{"formula": "Li3TlF6", "sg": "R3", "xc": "HSE06", "computed band gap [eV]": 5.19}
{"formula": "Zn3FeTi4O12", "sg": "R3", "xc": "r2SCAN, at 0 K, by one route", "spontaneous polarisation [μC/cm²]": 118.6}
{"formula": "ordered Hg0.5Zn0.5SnP2", "sg": "I-42m, tetragonal", "case": "temperature: 300", "xc": "r2SCAN+rVV10", "lattice thermal conductivity along c at 300 K by the Boltzmann equation in r2SCAN [W/(m K)]": 7.72}
{"formula": "Nd4NiSi3O13", "sg": "P63", "case": "temperature: 300", "xc": "Boltzmann equation in r2SCAN", "remark": "without scattering by spins", "mean lattice thermal conductivity at 300 K by the Boltzmann equation in r2SCAN [W/(m K)]": 1.10, "lattice thermal conductivity in its worst direction at 300 K by the Boltzmann equation in r2SCAN [W/(m K)]": 1.10, "ratio of the best direction's lattice thermal conductivity to the worst's at 300 K by the Boltzmann equation in r2SCAN": 1.03}
{"formula": "Mo5Nb6Hf", "sg": "P3m1, trigonal", "xc": "r2SCAN", "volume [Å³ per atom]": 17.1}
{"formula": "ZnSb3O8", "sg": "P-42_1m, tetragonal", "xc": "r2SCAN", "density [g/cm³]": 6.49, "energy above competing phases [meV/atom]": 85, "cohesive energy [eV/atom]": 4.15, "states at Fermi level [per eV per atom]": 0.12}
{"formula": "chromium(III) vanadate-III", "case": "temperature: 300, mass of: Cr, mass: 27.0", "xc": "Boltzmann equation in r2SCAN, with Cr's mass set to 27", "mean width of the phonons, as a share of their frequency, at 300 K by the Boltzmann equation in r2SCAN, with one element's mass changed [%]": 0.62, "share of the lattice thermal conductivity that is tunnelling between modes at 300 K by the Boltzmann equation in r2SCAN, with one element's mass changed [%]": 0.98, "share of the heat-carrying phonons' scattering that is by four-phonon collisions at 300 K by the Boltzmann equation in r2SCAN, with one element's mass changed [%]": 3.5, "free path beyond which half of the heat is carried at 300 K by the Boltzmann equation in r2SCAN, with one element's mass changed [nm]": 72.7}
{"formula": "TaLiO2", "sg": "P6_3/mmc, hexagonal", "xc": "Boltzmann equation in r2SCAN", "share of the lattice thermal conductivity that is tunnelling between modes in r2SCAN at 300 K [%]": 0.00, "ratio of the best direction's lattice thermal conductivity to the worst's at 300 K by the Boltzmann equation in r2SCAN": 4.50, "lattice thermal conductivity in its worst direction at 300 K by the Boltzmann equation in r2SCAN [W/(m K)]": 8.01, "mean width of the phonons, as a share of their frequency, in r2SCAN at 300 K [%]": 1.6, "mean lattice thermal conductivity at 300 K by the Boltzmann equation in r2SCAN [W/(m K)]": 26.68}